Computed values

Compound; Space group; Case; Theory; Remark; Result
PdCoNi2B4; Pm, No. 6; -; DFT-PBEsol; -; mean density of states in a window of roughly ±0.2 eV centred on EF 0.521 states/eV per atom
BaBi2; P21/m, No. 11; -; DFT (LDA); -; mean density of states in a window of roughly ±0.2 eV centred on EF 0.254 states/eV per atom
Nb2Co7; C2/m; at 15 GPa; mBEEF; -; "mean density of states in a window of roughly ±0.2 eV centred on EF 1.031 states/eV per atom; degree of spin polarisation around EF -48.95 %; highest spin moment of any atom 1.285 μ_B"
Ca2RhO4; I4/mmm; -; LAK; -; "mean density of states in a window of roughly ±0.2 eV centred on EF 0.300 states/eV per atom; degree of spin polarisation around EF -92.35 %; highest spin moment of any atom 0.636 μ_B"
In2Ga2N3As; P3m1; +0.8% uniaxial strain along [0001]; DFT-r2SCAN; -; "mean density of states in a window of roughly ±0.2 eV centred on EF 0.076 states/eV per atom; strain energy 0.658 meV atom⁻¹; uniaxial normal stress (compression negative) 1.506 GPa"
Co2PtIr2Al3; Pmm2, No. 25; -; MS-PBEl; -; "mean density of states in a window of roughly ±0.2 eV centred on EF 0.430 states/eV per atom; degree of spin polarisation around EF -2.62 %; highest spin moment of any atom 1.375 μ_B"
HfZrTaSe6; P3m1, No. 156; -; OFR2; -; mean density of states in a window of roughly ±0.2 eV centred on EF 0.319 states/eV per atom
MnIrO4; P2/m, No. 10; +1% biaxial strain in the (100) plane; r2SCAN+rVV10; doubtful; "mean density of states in a window of roughly ±0.2 eV centred on EF 0.319 states/eV per atom; degree of spin polarisation around EF 79.92 %; highest spin moment of any atom 2.870 μ_B; strain energy 2.540 meV atom⁻¹; mean in-plane stress σ∥ (positive = tensile) 3.564 GPa"
Ti3Ni4; I4/mmm, No. 139; -; DFT-r2SCAN; -; mean density of states in a window of roughly ±0.2 eV centred on EF 0.992 states/eV per atom
CaTiS3; Pm-3m, No. 221; -; DFT (LDA); -; "mean density of states in a window of roughly ±0.2 eV centred on EF 0.317 states/eV per atom; GH 31.91 GPa; modulus of elasticity (Hill average) 85.30 GPa; elastic stiffness constant C11 147.8 GPa; elastic stiffness constant C12 56.64 GPa; elastic stiffness constant C44 25.04 GPa"
Ir6Ge2Si; P-62m, No. 189; -; rMS-RPBEl; -; mean density of states in a window of roughly ±0.2 eV centred on EF 0.620 states/eV per atom
Ca2HfSe4; I4/mmm, No. 139; -; DFT-PBEsol; -; mean density of states in a window of roughly ±0.2 eV centred on EF 0.089 states/eV per atom